1. Ba3 Co1 O8 Sr1 Ti1 (Amm2, No. 38): DFT (PBEsol) density ρ 6.197 g/cm^3, mean nearest-neighbour distance 2.135 Å, unit-cell parameter a 5.488 Å, b 5.504 Å, unit-cell parameter c 13.03 Å, mean separation ⟨d⟩ between strontium and its 9 closest neighbors 2.688 Å
2. P1 Pt1 Tb1 (P-6m2, No. 187), (11-20) face, 4.1-Å-thick slab: r2SCAN meta-GGA net spin moment 2.00 Bohr magnetons per atom